First-principles data

## HfGeB₂O₆ in R3̄, #148
r2SCAN results
bulk over shear modulus: 2.31
longitudinal sound speed: 6.09 km/s
transverse sound speed: 3.19 km/s
mean sound speed: 3.57 km/s
Debye temperature: 476 K
minimum lattice thermal conductivity: 1.4 W/(m K)

## AgPdMg₄ in F4̄3m, #216
r2SCAN results
calculated band gap: 0.00 eV